{"compound": "layer of Mo adatoms on the Mo(110) surface", "system": "lateral cell area: 1.12 nm²", "method": "rev-vdW-DF2", "work function Φ at 0.9 nm⁻² [eV]": 4.50, "q_Bader per adsorbate (average, 0.9 nm⁻²) [e]": -0.10, "work function Φ at 14.3 nm⁻² [eV]": 4.77, "q_Bader per adsorbate (average, 14.3 nm⁻²) [e]": -0.07}
{"compound": "SiH₄ adsorption complex on an isolated two-dimensional MoS₂ single layer", "system": "undissociated, 0.72 molecules/nm²", "method": "RPBE-D3//r2SCAN+rVV10", "remark": "not checked against measurements", "adsorption energy, negative when adsorption is favourable [eV]": -0.22}
{"compound": "cubic C", "space_group": "Fd3̄m", "system": "substitutional chlorine impurity (Cl(C)), defects of charge +1, ignoring scattering from mobile carriers", "method": "r2SCAN + T-matrix and Boltzmann transport", "remark": "this method missed its lab check on dopants that give free carriers", "lattice contribution to the thermal conductivity at room temperature with 1 × 10¹⁷ defects per cm³ [W/(m K)]": 2310, "κ_lat(300 K) at a defect concentration of 1×10¹⁸ cm⁻³ [W/(m K)]": 2100, "300 K lattice thermal conductivity at a defect density of 1E19 cm-3 [W/(m K)]": 1310, "lattice contribution to the thermal conductivity at room temperature with 1 × 10²⁰ defects per cm³ [W/(m K)]": 481}
{"compound": "Al(C2H5)2(dmap) adsorbed on Al/Ni-terminated NiAl(110)", "system": "dmap: 1-dimethylamino-2-propoxide", "method": "detailed balance with unit sticking on rev-vdW-DF2", "remark": "this method missed its lab check on binding energies", "log₁₀ of the desorption rate coefficient in s⁻¹ at 200 °C": 1.5, "log₁₀ of the desorption rate coefficient in s⁻¹ at 300 °C": 4.6, "log₁₀ of the desorption rate coefficient in s⁻¹ at 400 °C": 6.7}
{"compound": "AlH₃(N(CH₃)₃)(a) → AlH₂(N(CH₃)₃)(a) + H(a) on nickel(111)", "method": "rev-vdW-DF2", "remark": "this method puts whole depositions too far uphill", "Δ_rE for separately adsorbed species [eV]": -0.25}
{"compound": "F out-diffusion at the Al-terminated θ-CuAl₂(001) surface", "system": "9.6 F/nm² adlayer (7 per cell), initial state: weakest-bound atom at its most stable site up to 2.15 Å deep, final state: at its most stable surface site, others adsorbed throughout", "method": "rev-vdW-DF2", "remark": "not checked against measurements; the layer reconstructs the surface, and other reconstructions may be lower; a whole plane shifted sideways, so it may depend on the slab's size; metastable, as a structure with a displaced host atom lies lower; only for the fall into a nearer minimum, so the whole way out may be far slower; the saddle leads to a state with a displaced host atom", "frequency factor at 300 °C [s⁻¹]": 4.1e+12}
{"compound": "InGaZnO₄ (amorphous, bare surface)", "system": "Si atom (bonded to 3 H and N, and to O of the surface) of intact adsorbed SiH3(NMe2), adsorption density 0.86 nm⁻²", "method": "HSE06 ΔSCF on r2SCAN+rVV10 geometries", "remark": "not checked against measurements; one small patch, and a learned potential made the glass; at best metastable, as a reacted form is lower", "core-level Si 2p3/2 binding-energy shift (relative to Si bonded to 3 H and N in gaseous SiH3(NMe2)) [eV]": 0.11}
{"compound": "gas-phase DI process e⁻ + WO₂(OH) → 2e⁻ + WO₂⁺ + OH", "method": "ωB97M-V//ωB97X-D3(BJ)", "remark": "not checked against measurements", "0 K thermochemical threshold energy [eV]": 14.15}